First-principles data

[rev-vdW-DF2] amorphous InGaZnO4 with 6.9 OH per nm², band of the O-H stretch of OH bonded to Ga (one mode per cell) at the reacting site after the step O-MoO2Cl* + H2O → O-MoO2(OH)* + HCl (earlier: MoO2Cl2 binds at O-H and loses Cl as HCl), 1.2 nm² cell (remark: such values missed their lab check in r2SCAN+rVV10; one small patch, and a learned potential made the glass; the product may have lower forms): harmonic normal-mode frequency = 3677 cm-1
[r2SCAN+rVV10] bare Mo(110), band of the up-and-down vibration of H bonded to three Mo (mixed with the in-plane vibration of H bonded to three Mo; the higher in wavenumber of 2 such; one mode per cell) at the reacting site before the step SiH2* → SiH* + H* (earlier: SiH4 dissociates at its bond to H, then the fragment gives H to the face), 1.1 nm² cell (remark: such values missed their lab check in r2SCAN+rVV10): harmonic normal-mode frequency = 1187 cm-1, harmonic frequency with H replaced by D = 843 cm-1
[RPBE at r2SCAN's lattice] wurtzite aluminum nitride, N-H pair (Nᵢ–Hᵢ), charge +1, C1 symmetry, local vibrational mode: the highest of 4, mainly a stretch of N-H: mode frequency (harmonic) = 3075 cm-1
[DFT-r2SCAN] zinc-blende CdTe (space group F-43m), vacancy of Cd next to interstitial H, charge +1, Cs symmetry, further mode above the host's phonon bands: the only one, largest on a Te with 1 Te, 2 Cd and 1 H as neighbours: mode frequency (harmonic) = 164 cm-1
[DFT-PBEsol] H-terminated Si(100)-(2×1) (one H per dimer atom), band of the bend of CH bonded to two C and Si (mixed with the bend of CH bonded to two C; C-C stretch of CH bonded to two C; the highest in wavenumber of 3 such; one mode per cell) at the reacting site after the step Si-H* + CoCp2 → Si-C5H5* + CoH(C5H5), 1.2 nm² supercell (remark: the product may have lower forms): harmonic normal-mode frequency = 1191 cm-1
[RPBE at r2SCAN's lattice] 4H-SiC (space group P63mc), N on C's site next to interstitial N, 4H polytype, charge +1, Cs symmetry, local vibrational mode: the 2nd highest of 5: mode frequency (harmonic) = 1054 cm-1
[RPBE at r2SCAN's lattice] bixbyite In2O3 (space group Ia-3), interstitial O, charge -2, C3 symmetry, local vibrational mode: the 2nd highest of 3, mostly of atoms other than the defect's O (remark: its lab check passed, but had no case like this): vibrational wavenumber in the harmonic approximation using a cell with 80 sites and a single k point = 686 cm-1
[r2SCAN+rVV10] hydroxylated m-HfO₂(1̄11) surface (OH coverage: 2.3 nm⁻² terminal, 2.3 nm⁻² bridging), band of the O-H stretch of hydrogen-bonded OH bonded to two Hf (one mode per cell) at the reacting site before the step O-H* + AlMe3 → O-AlMe2* + CH4, 1.3 nm² supercell (remark: such values missed their lab check in r2SCAN+rVV10): harmonic normal-mode frequency = 3112 cm-1, harmonic frequency with H replaced by D = 2270 cm-1
[rev-vdW-DF2] β-Si3N4(0001) with 6.0 NH2 and 6.0 NH per nm², band of the wag of NH2 bonded to Si (one mode per cell) at the reacting site before the step N-H* + N-Hf(NH2)3* → (N)2Hf(NH2)2* + NH3 (earlier: HfCl4 binds at N-H and loses Cl as HCl, then NH3 replaces the grafted group's Cl with NH2, releasing HCl (three times)), 1.5 nm² cell (remark: such values missed their lab check in r2SCAN+rVV10; less sure, as it couples to atoms that were held): harmonic normal-mode frequency = 733 cm-1
[HSE06 at r2SCAN's lattice] quartz-type germanium oxide, vacancy-P pair (V_Ge–P_Ge), charge -1, C1 symmetry, local vibrational mode: the highest of 6 found about its light atoms, mainly a stretch of O-P (remark: its lab check passed, but had no case like this; further local modes may be missing): mode frequency (harmonic) = 1310 cm-1
[r2SCAN+rVV10] (101) surface of α-cristobalite SiO₂ with 4.9 Q³ silanols/nm², band of the rock of CH2 bonded to C and N (mixed with the rock of CH3 bonded to C; one mode per cell) at the reacting site before the step O-Hf(NEtMe)(OH)2* + H2O → O-Hf(OH)3* + HNEtMe (earlier: Hf(NEtMe)4 binds at O-H and loses NEtMe as HNEtMe, then H2O replaces the grafted group's NEtMe with OH, releasing HNEtMe (twice)), 1.6 nm² supercell (remark: such values missed their lab check in r2SCAN+rVV10): harmonic normal-mode frequency = 796 cm-1, harmonic frequency with H replaced by D = 589 cm-1
[RPBE at r2SCAN's lattice] zinc-blende SiGe (space group F-43m), B on Si's site next to a vacancy of Si, an ordered alloy, charge 0, Cs symmetry, local vibrational mode: the highest of 3 (remark: the cell may be too small; may depend on the cell's size and k-points): mode frequency (harmonic) = 562 cm-1
[DFT-r2SCAN] 2H-WSe2 (space group P63/mmc), N on Se's site next to P on Se's site, 2H polytype, at the measured lattice, charge 0, C1 symmetry, local vibrational mode: the 6th highest of 7, mainly a stretch of W-P: mode frequency (harmonic) = 346 cm-1
[PBEsol at r2SCAN's lattice] wurtzite GaN (space group P63mc), As on N's site next to interstitial Be, charge +2, Cs symmetry, local vibrational mode: the 2nd highest of 7 (remark: may lie within the host's longitudinal optical band): mode frequency (harmonic) = 748 cm-1
[PBEsol at r2SCAN's lattice] magnesia (space group Fm3̄m, No. 225), H-F pair (Hᵢ–F_O), charge 0, C3v symmetry, local vibrational mode: the highest of 2, 2-fold degenerate: mode frequency (harmonic) = 1601 cm-1
[DFT-PBEsol] hydroxylated α-Al2O3(0001), with 15.3 bridging OH per nm², band of the O-H stretch of hydrogen-bonded OH bonded to two Al and Hf (2 modes per cell) at the reacting site before the step O-H* + O-Hf(OH)3* → (O)2Hf(OH)2* + H2O (earlier: HfCl4 binds at O-H and loses Cl as HCl, then H2O replaces the grafted group's Cl with OH, releasing HCl (three times)), 1.4 nm² cell (remark: such values missed their lab check in r2SCAN+rVV10): intensity-weighted band centre (harmonic) = 3236 cm-1